Computed values

Calculations on Sr2AgGe (space group Fm-3m) with DFT-r2SCAN yield a 450 nm reflectance of 56 %, a 550 nm reflectance of 49 %, a 633 nm reflectance of 50 % and a 650 nm reflectance of 51 %.
Calculations on C₃₂H₃₆FeN₄ (space group P-1, #2) with r2SCAN+rVV10 shifted to the HSE06 gap yield a long-wavelength refractive index of 2.11, an electronic dielectric constant of 4.47, a RI at 589 nm of 2.65, an optical anisotropy Δn in the long-wavelength limit of 0.818, a 589 nm birefringence of 1.609 and an E_onset (direct absorption, α = 1/μm) of 1.56 eV.
With r2SCAN+U+rVV10, we obtain for FeSbP₂O₈ (space group P2₁/m, #11) a density of states effective mass for electrons of 22 m₀, a conduction-band effective DOS at room temperature of 2.6e+21 cm⁻³, a gap to the next-higher conduction band in the same spin channel of 0.00 eV, a hole effective mass of 1.9 m₀, a hole DOS mass m_dh of 5.0 m₀ and an effective density of states in the valence band at room temperature of 2.8e+20 cm⁻³.
With DFT-r2SCAN, we obtain for intermetallic TaNi₆In (space group P4/mmm, #123) a 450 nm reflectance of 57 %, a 550 nm reflectance of 61 %, a 633 nm reflectance of 68 % and a 650 nm reflectance of 69 %.
With r2SCAN+U, we obtain for Rb2CuV2O4(PO4)2 (space group P21/c) a T_MFA of 3.5 K, a Θ_CW of 3.5 K, a spin-wave bandwidth of 3.6 meV, a spin stiffness D of 1.0 meV Å² and an exchange constant A of 0.00 pJ/m.
Calculations on LaRh2Ge2 (space group I4/mmm) with DFT-r2SCAN yield a real permittivity ε′ at 633 nm of 1.8 and an optical dielectric constant (imaginary part, 633 nm) of 16.
Calculations on the niobium manganese silicide Nb₂MnSi₂ (space group C2/m, #12) with DFT-r2SCAN yield a worst-axis ρ_0λ of 38.2 ×10⁻¹⁶ Ω m².
Calculations on the silver platinum oxide AgPtO₃ (space group Fd-3m, #227) with DFT-r2SCAN yield a N(E_F) including spin-orbit coupling of 0.52 per eV per atom.
Calculations on Ba3Tm2OsO9 (space group P-3m1) with DFT-r2SCAN (remark: 4f levels left out) yield a calculated bandgap of 0.00 eV.
Calculations on Pt4AuZn (space group P4/mmm) with DFT-r2SCAN yield a plasma frequency ω_p of 6.64 eV, a r.m.s. Fermi speed of 6.68 ×10⁵ m/s, a ρλ of 8.10 ×10⁻¹⁶ Ω m², a lowest Drude plasma frequency of 5.15 eV, a largest principal plasma frequency of 7.27 eV and a figure of merit ρλ along the optimal transport axis of 6.73 ×10⁻¹⁶ Ω m².
With DFT-r2SCAN, we obtain for intermetallic CaAu₁₂ (space group I4/mmm, #139) an interband ε_2 at 3 eV of 8.7 and an interband ε_2 at 5 eV of 5.3.
Calculations on the neodymium manganese aluminum sulfide Nd₃MnAlS₇ (space group P6₃, #173) with DFT-r2SCAN yield a V_zz(Mn) of -0.38 ×10²¹ V/m², an asymmetry parameter of the electric field gradient at Mn of 0.00, a modulus of the manganese nuclear quadrupole coupling e²Qq/h of 3.02 MHz, a highest NQR transition frequency for Mn of 0.906 MHz, a V_zz(Al) of -0.32 ×10²¹ V/m² and an asymmetry parameter of the electric field gradient at Al of 0.00.
With DFT-r2SCAN, we obtain for intermetallic Zr₄Pt₂In₅ (space group P2/m, #10) (remark: metallic, and in good metals electrons carry most of the heat) a Pugh's ratio B/G of 1.97, a speed of longitudinal sound waves of 4.20 km/s, a transverse wave speed c_T of 2.31 km/s, a Debye-averaged speed of sound of 2.58 km/s, a Debye temperature (Θ_D) of 276 K and a κ_min of 0.64 W/(m K).
With DFT-r2SCAN, we obtain for intermetallic Au₈Al (space group I4/mmm, #139) a real permittivity ε′ at 633 nm of -13 and an optical dielectric constant (imaginary part, 633 nm) of 4.4.
With r2SCAN+rVV10, we obtain for the ruthenium rhodium antimonide RuRhSb₆ (space group C2/m, #12) a N(E_F) including spin-orbit coupling of 0.41 per eV per atom.
With DFT-r2SCAN, we obtain for the strontium gallium sulfide Sr₃Ga₂S₆ (space group C2/c, #15) an average partial charge on strontium by Bader partitioning of 1.58 e, an average partial charge on gallium by Bader partitioning of 1.29 e and an average partial charge on sulfur by Bader partitioning of -1.22 e.
Calculations on FrCeS2 (space group P63/mmc) with DFT-HSE06 yield a calculated lowest direct bandgap of 2.86 eV.
Calculations on the potassium iron chloride K₂FeCl₄ (space group P2₁, #4) with r2SCAN+U+rVV10 shifted to the HSE06 gap yield a long-wavelength refractive index of 1.63, an electronic dielectric constant of 2.65, a RI at 589 nm of 1.65, an optical anisotropy Δn in the long-wavelength limit of 0.016, a 589 nm birefringence of 0.018 and an Abbe number V_d of 39.
With r2SCAN+U, we obtain for the silver cobalt iridium oxide AgCoIrO₆ (space group P-31c, #163) an orbital-resolved DOS at E_F for Ag 4d (eV⁻¹ per Ag atom) of 0.54, an orbital-resolved DOS at E_F for Co 3d (eV⁻¹ per Co atom) of 0.42, an orbital-resolved DOS at E_F for Ir 5d (eV⁻¹ per Ir atom) of 0.85 and an orbital-resolved DOS at E_F for O 2p (eV⁻¹ per O atom) of 0.37.
Calculations on intermetallic Mo₂Rh₃Ir₃ (space group Pm, #6) with DFT-r2SCAN yield an interband ε_2 at 3 eV of 41 and an interband ε_2 at 5 eV of 9.7.
With DFT-r2SCAN, we obtain for the sodium thallium copper fluoride NaTl₂Cu₂F₆ (space group C2/m, #12) a Cu local moment of 0.40 μ_B.
Calculations on the barium vanadium oxide BaV₂O₆ (space group C2/m, #12) with DFT-r2SCAN yield a VB1–VB2 splitting of 0.17 eV.
With DFT-r2SCAN, we obtain for intermetallic Mg₂PtSn₂ (space group C2/m, #12) (remark: metallic, and in good metals electrons carry most of the heat) a Pugh's ratio B/G of 3.79, a speed of longitudinal sound waves of 3.27 km/s, a transverse wave speed c_T of 1.45 km/s, a Debye-averaged speed of sound of 1.63 km/s, a Debye temperature (Θ_D) of 174 K and a κ_min of 0.44 W/(m K).
With DFT-r2SCAN, we obtain for intermetallic Ti₃Au₄In (space group P4/mmm, #123) a N(E_F) including spin-orbit coupling of 0.63 per eV per atom.
Calculations on the lanthanum palladium gold nitride La₆PdAu₂N (space group P2₁/c, #14) with DFT-r2SCAN yield a distance between the nearest lanthanum and nitrogen atoms of 2.56 angstrom, a distance between the nearest lanthanum and palladium atoms of 2.93 angstrom and a distance between the nearest lanthanum and gold atoms of 3.10 angstrom.
Calculations on C₁₀H₁₁NO₄S (space group P-1, #2) with r2SCAN+rVV10 yield an electron effective mass m_e* at 20° to [110] of 6.8 m₀, an electron effective mass m_e* at 13° to [1−10] of 24 m₀ and an electron effective mass in a direction tilted 14 degrees from the perpendicular to the ab plane of 42 m₀.
Calculations on RbBi3O4Cl2 (space group Amm2) with r2SCAN shifted to the HSE06 gap + spin-orbit coupling yield an a-axis refractive index at 589 nm of 2.28, a refractive index for 589 nm light polarised parallel to the b-axis of 2.29 and a n_c(589 nm) of 2.08.
Calculations on PdGeTe3 (space group C2/m) with r2SCAN+rVV10 yield a band gap pressure coefficient of -149 meV/GPa, a calculated band gap volume deformation potential of 3.11 eV, a calculated dE_g^dir/d ln V of 2.74 eV and a bulk modulus of 20.9 GPa.
With DFT-HSE06, we obtain for WNb₂O₇F (space group Cmmm, #65) a calculated lowest direct bandgap of 0.33 eV.
Calculations on Nb₃SeCl₇ (space group P3m1, #156) with r2SCAN+rVV10 shifted to the HSE06 gap yield a refractive index for 589 nm light polarised normal to the c axis of 2.26 and a n_c(589 nm) of 2.53.
Calculations on SrGaSn (space group P3m1) with DFT-r2SCAN yield a worst-axis ρ_0λ of 25.6 ×10⁻¹⁶ Ω m².
With DFT-r2SCAN, we obtain for intermetallic Hf₂Zr₃Fe₂ (space group C2/m, #12) a distance between the nearest hafnium and iron atoms of 2.60 angstrom and a distance between the nearest zirconium and iron atoms of 2.61 angstrom.